First-principles data

1. dihafnium sulfide (Hf2S) in P6_3/mmc, #194, (10-10) surface plane, 8.7 Å thick: MACE-MPA-0 (machine-learned potential) surface formation energy 1.77 J m-2
2. CoNiSi4 (110) in I4_1/amd, #141, 5.7 Å thick: GGA-PBEsol surface formation energy 1.86 J m-2
3. palladium diselenide (PdSe2) in Pa-3, #205, (001) surface plane, 9.3 Å thick: GGA-PBEsol surface formation energy 0.35 J m-2
4. perovskite magnesium metagermanate (100), 7.7 Å thick: PBEsol+D3(BJ) (remark: doubtful: it includes the strain energy of another functional's geometry) surface formation energy 2.03 J m-2